Calculated properties

Crystal, Space group, Theory, net μ_spin (SOC) [μB per formula unit]
Bi1 Ga2 La5, I4/mcm, r2SCAN, 0.87
As1 Te3 Ti3, P6₃/m, r2SCAN+rVV10, 0.94